Calculated properties

Formula, Symmetry, System, Method, Remark, Result
cobalt monosilicide (CoSi), P2₁3, "anti-site disordering, long-range order parameter 0.50, where 1 is ordered and 0 random, begun with parallel moments, atoms at rest, averaged over directions, two spin channels in parallel", PBEsol + Kubo-Greenwood, "not checked against measurements; spin mixing could raise it; the true value may be far higher, owing to localization; the lattice partly rebuilt itself on relaxing; a cell changed shape, which a film might not allow; not fully relaxed", residual resistivity 262 μΩ cm
niobium trialuminide (Al₃Nb), I4/mmm, "randomly distributed Nb vacancies, D0_22 phase, defects on 48% of Nb sites, or 12.0 per 100 total sites, no lattice vibrations, isotropic average", LDA + Kubo-Greenwood on PBEsol geometries, "not checked against measurements; unreliable and perhaps mostly an artifact, as the method gives even the perfect crystal a sizable resistivity; the host has few or slow carriers, so it may be off severalfold; a cell changed shape, which a film might not allow", residual resistivity 171 μΩ cm; residual resistivity per defect concentration 14 μΩ cm per % of sites
copper dialuminide (CuAl₂), I4/mcm, "oxygen atoms inserted at random interstitial positions, c = 2.9/100 per lattice site, no phonons, direction-averaged", LDA + Kubo-Greenwood on PBEsol geometries, not checked against measurements, residual resistivity 21.3 μΩ cm; residual resistivity per defect concentration 7.5 μΩ cm per % of sites
rhodium silicide (RhSi), Pnma, "randomly distributed Rh vacancies, Rh-site fraction 6%, overall site fraction 3.0/100, no phonons, direction-averaged", PBEsol + Kubo-Greenwood, "not checked against measurements; the host has few or slow carriers, so it may be off severalfold", residual resistivity 236 μΩ cm; residual resistivity per defect concentration 79 μΩ cm per % of sites